When calcium gallate (CaGa2O4) (Pna21) is calculated with r2SCANh, the net magnetization is 0.00 μB/atom.